First-principles data

tetragonal SnC$_{9}$Si$_{2}$ (P$\bar{4}$m2), +2.4% [110] uniaxial strain; DFT (PBEsol); DOS within ~0.4 eV of E$_{F}$: 0.071 states/eV per atom; strain energy: 5.325 meV per atom; applied uniaxial stress (σ > 0 for tension): 8.731 GPa
Sc2TiN3 (Cmcm); TM; DOS within ~0.4 eV of E$_{F}$: 0.224 states/eV per atom
monoclinic C$_{2}$CuN$_{2}$Se$_{2}$ (C2/m); r2SCAN+D3(BJ)-ATM; DOS within ~0.4 eV of E$_{F}$: 0.208 states/eV per atom; degree of spin polarisation around E$_{F}$: -9.88 %; largest on-site spin moment: 0.271 μ_B
trigonal ordered WPbS$_{2.5}$Se$_{1.5}$ (P3m1), 0.5 GPa; hybrid DFT (HSE06); DOS within ~0.4 eV of E$_{F}$: 0.247 states/eV per atom
Sn4S6TeSe (Pm); DFT (LDA); DOS within ~0.4 eV of E$_{F}$: 0.282 states/eV per atom
rhombohedral Fe$_{6}$C$_{3}$N$_{2}$ (R$\bar{3}$m), 4 GPa; DFT (PBEsol); DOS within ~0.4 eV of E$_{F}$: 0.771 states/eV per atom
tetragonal Ba$_{6}$Bi$_{3}$O$_{2}$ (I4/mmm); hybrid DFT (HSE06); DOS within ~0.4 eV of E$_{F}$: 0.581 states/eV per atom
orthorhombic LaY$_{2}$O$_{4}$ (Cmcm), (001)-plane biaxial strain: +1.5%, cell clamped out of plane; HISS (remark: doubtful: the average over energy may be far from the value at the Fermi level itself, and can even change the other way); DOS within ~0.4 eV of E$_{F}$: 0.136 states/eV per atom
monoclinic ordered Hf$_{0.25}$Zr$_{0.25}$Ti$_{0.5}$Si$_{2}$ (Pm), +0.8% (100) biaxial strain; optB88-vdW; DOS within ~0.4 eV of E$_{F}$: 0.295 states/eV per atom
tetragonal Sr$_{2}$NiO$_{3}$F (P4/nmm); optB86b-vdW; DOS within ~0.4 eV of E$_{F}$: 0.303 states/eV per atom; degree of spin polarisation around E$_{F}$: 25.02 %; largest on-site spin moment: 0.641 μ_B
tetragonal In$_{2}$AlSe$_{4}$ (P$\bar{4}$2c); hybrid DFT (HSE06); DOS within ~0.4 eV of E$_{F}$: 0.288 states/eV per atom
monoclinic TiNbSi$_{4}$ (C2/m), -1.5% (001) biaxial strain; MS2; DOS within ~0.4 eV of E$_{F}$: 0.385 states/eV per atom
hexagonal Sc$_{2}$Co$_{3}$Al (P6$_{3}$/mmc), using the Sc$_{2}$Co$_{3}$In cell parameters; DFT (PBEsol); DOS within ~0.4 eV of E$_{F}$: 1.128 states/eV per atom; degree of spin polarisation around E$_{F}$: -41.12 %; shear modulus (VRH average): 33.79 GPa; Hill-averaged Young's modulus: 89.65 GPa; single-crystal elastic constant C11: 167.9 GPa; single-crystal elastic constant C12: 89.13 GPa
TiVPb2S8 (P-3m1); rVV10; DOS within ~0.4 eV of E$_{F}$: 0.457 states/eV per atom; degree of spin polarisation around E$_{F}$: 46.95 %; shear modulus (VRH average): 14.33 GPa; Hill-averaged Young's modulus: 38.31 GPa; single-crystal elastic constant C11: 96.65 GPa; single-crystal elastic constant C12: 38.41 GPa
rhombohedral Hf$_{4}$Cr$_{3}$C$_{2}$N$_{5}$ (R3m); DFT (PBEsol); DOS within ~0.4 eV of E$_{F}$: 0.405 states/eV per atom; degree of spin polarisation around E$_{F}$: 24.71 %; largest on-site spin moment: 2.029 μ_B
CuCoSnSe4 (Imma); AM05; DOS within ~0.4 eV of E$_{F}$: 0.412 states/eV per atom